PBEsol on rescaled r2SCAN geometries predicts that P trapped at a vacancy of Ti in Ti2AlC [P63/mmc] (P next to 5 Ti and 7 Al, one Al atom moved from its own site to a site of Ti) (remark: not checked against measurements; the lone vacancy reconstructs, with one Al atom moved from its own site to a site of Ti) has a binding energy of interstitial phosphorus to the vacancy excluding ZPE (positive for attraction) of 2.90 eV and a P–vacancy binding energy (relative to interstitial P, positive for attraction, with r2SCAN ZPE correction) of 2.92 eV. r2SCAN+rVV10 on rescaled r2SCAN geometries predicts that P at a vacancy trap on the Si sublattice of TiSi2 (titanium disilicide) [Cmcm, No. 63] (most stable of the nonequivalent Si vacancy sites, P with 2 Si and 6 Ti neighbors) (remark: not checked against measurements; the lowest interstitial has a host atom off its site, which may take a high barrier to reach; in the undisturbed crystal it would dissolve less, bind to vacancies more strongly and perhaps move faster) has a binding energy of interstitial phosphorus to the vacancy excluding ZPE (positive for attraction) of 5.35 eV and a P–vacancy binding energy (relative to interstitial P, positive for attraction, with r2SCAN ZPE correction) of 5.35 eV. RPBE on rescaled r2SCAN geometries gives P at a vacancy trap on the Ni sublattice of Ni3Si (trinickel silicide) [Pm-3m, No. 221] (P with 11 Ni and 1 Si neighbors, one Si leaving its site to form the antisite Si_Ni) (remark: not checked against measurements; the small cell strains the interstitial, raising its energy) a binding energy of interstitial phosphorus to the vacancy excluding ZPE (positive for attraction) of 3.43 eV and a P–vacancy binding energy (relative to interstitial P, positive for attraction, with r2SCAN ZPE correction) of 3.47 eV.